DFT results

At the PBEsol on r2SCAN+rVV10 geometries level, a free-standing Hf0.5Zr0.5O2 slab (parent phase: polar orthorhombic Pca21, orientation: (101), cation layers: 8) (Ps along c, interleaved Hf and Zr atomic layers, double-sided HF adsorption, 1 per side per 37 Å² cell) (remark: not checked against measurements; includes the effect of the field from its faces' net charge; it may have no barrier to the lower form; only metastable) shows a slab energy in excess of the bulk crystal and free HF at 0 K, divided by the total area of both surfaces of 0.646 J/m2 and a relative energy (references: bulk monoclinic P21/c and free HF, 0 K) of 240.7 meV per cation.